1. ordered W$_{0.5}$Mo$_{0.5}$S$_{2}$ (P-6m2): vdW-DF-cx volume per atom 17.6 A^3/atom
2. TaSi4C5 (P3m1): r²SCAN DOS near E$_{F}$ (about ±0.2 eV) 0.254 states/eV per atom
3. MoB2 (P63/mmc): HSE06 (remark: without LO-TO splitting) highest phonon wavenumber at q = 0 (without LO–TO splitting) 930 1/cm
4. SnCd4S2Te3 (R3m): PBEsol+D3(BJ) m$_{h}$* (harmonic average over directions) 0.248 m_e
5. Al$_{2}$Se$_{4}$Te (I4/m), uniaxial strain ε = -2% along [110]: SOGGA lowest zone-center optical phonon frequency (negative if imaginary) 93.32 1/cm, ⟨ε$_{∞}$⟩ 10.55, directionally averaged long-wavelength refractive index 3.248
6. Ba$_{3}$La$_{2}$O$_{9}$Y$_{2}$ (R3): PBEsol transverse sound velocity v$_{t}$ of the polycrystalline aggregate 2.636 km/s, Debye characteristic temperature from elastic data 335.5 K
7. AgAlZr (P-6m2): PBEsol volume per atom 18.2 A^3/atom
8. Pd$_{3}$PtSr$_{2}$ (R-3m): r²SCAN E$_{f}$ -0.75 eV/atom
9. GeN$_{2}$OPb (Cm): r²SCAN (remark: doubtful) m$_{h}$* (harmonic average over directions) 2.816 m_e
10. BaO$_{8}$V$_{2}$Zr (P-3m1): PET-OMat-S (machine-learned potential) second-order elastic constant C$_{44}$ 27.22 GPa, ν (Hill average) 0.311, aggregate compressional wave velocity V$_{P}$ 5.218 km/s, transverse sound velocity v$_{t}$ of the polycrystalline aggregate 2.730 km/s, Debye characteristic temperature from elastic data 350.5 K
11. Ga2NAs (P3m1), -1% biaxial strain in the (0001) plane: SCAN DOS near E$_{F}$ (about ±0.2 eV) 0.121 states/eV per atom, ΔE vs. the undeformed cell 2.028 meV per atom, average in-plane stress (σ$_{xx}$ + σ$_{yy}$)/2 (tensile > 0) -2.390 GPa
12. CoGeSTe (Cm): PBEsol lowest zone-center optical phonon frequency (negative if imaginary) -39.22 1/cm
13. BBr$_{2}$MgO$_{3}$RbZn (R3): r²SCAN E$_{f}$ -2.24 eV/atom
14. inverse Heusler CoGaTi$_{2}$: PBEsol magnetic moment 0.50 μB per atom
15. Sn2PbSi (R3m), on the lattice of Sn2GeSi: HSE06 calculated band gap 0.00 eV
16. RhCu2 (P-3m1): HSE06 (remark: without LO-TO splitting) highest phonon wavenumber at q = 0 (without LO–TO splitting) 235 1/cm
17. AuAg (P4/nmm): vdW-DF3-opt1 DOS near E$_{F}$ (about ±0.2 eV) 0.294 states/eV per atom, mean magnitude of the group velocity on the Fermi surface 11.43 10⁵ m/s
18. PbSi$_{5}$Sn$_{2}$ (Cmm2), with the lattice vectors of Sn$_{2}$GeSi$_{5}$: LDA calculated band gap 0.00 eV
19. RhTa$_{5}$ (P4/mmm), +2% biaxial strain parallel to (001): HSE12 volume per atom 17.5 A^3/atom
20. zinc blende cadmium selenide, uniaxial strain ε = -1.6% along [111]: r²SCAN ΔE vs. the undeformed cell 1.484 meV per atom, uniaxial normal stress (compression negative) -0.924 GPa
21. Al$_{4}$NiPdRu$_{4}$ (Amm2), uniaxial strain ε = -1.5% along [001]: r²SCAN volume per atom 13.2 A^3/atom
22. CuLaS$_{2}$ (Pmma): HSE06 E$_{f}$ -1.53 eV/atom
23. HfGe2TiO8 (Imm2): HSE06 calculated band gap 3.42 eV
24. Ba$_{2}$F$_{8}$Si (C2/m): r2SCAN+D3(BJ) (remark: without LO-TO splitting) highest phonon wavenumber at q = 0 (without LO–TO splitting) 792 1/cm
25. B$_{4}$Ca$_{2}$Pt$_{2}$Rh$_{3}$ (Fmmm): HSE06 calculated band gap 0.00 eV
26. AsGa$_{3}$P$_{2}$ (Imm2): PET-OMAD-S (machine-learned potential) Voigt–Reuss–Hill shear modulus 42.43 GPa, E$_{VRH}$ 106.5 GPa, ν (Hill average) 0.255, hardness (Vickers, empirical estimate) 6.407 GPa, aggregate compressional wave velocity V$_{P}$ 5.310 km/s, transverse sound velocity v$_{t}$ of the polycrystalline aggregate 3.045 km/s
27. Ir$_{6}$WZr (P-6m2): r²SCAN theoretical density 19.84 g cm⁻³, avg. NN distance r$_{NN}$ 2.718 angstrom, lattice parameter along the a axis 5.558 angstrom, lattice constant c 4.468 angstrom, mean Zr-site bond distance (CN = 12) 2.783 angstrom
28. IrPTe (P213): r²SCAN volume per atom 18.6 A^3/atom
29. wurtzite ZnS (P63mc): HSE06 calculated band gap 3.45 eV [experiment: band gap = 3.91 eV (2H, 2 K, gap at Gamma)]
30. In$_{2}$SnSrZn (I4mm): HSE06 (remark: doubtful: it includes the strain energy of another functional's geometry) E$_{f}$ -0.35 eV/atom
31. Ba2CN2BrI (Cm): PBEsol (remark: without LO-TO splitting) highest phonon wavenumber at q = 0 (without LO–TO splitting) 1982 1/cm
32. BaGeSiZn$_{2}$ (I4mm): PBEsol DOS near E$_{F}$ (about ±0.2 eV) 0.201 states/eV per atom, Voigt–Reuss–Hill shear modulus 45.98 GPa, E$_{VRH}$ 112.1 GPa, second-order elastic constant C$_{11}$ 120.6 GPa, second-order elastic constant C$_{12}$ 32.74 GPa, second-order elastic constant C$_{13}$ 44.96 GPa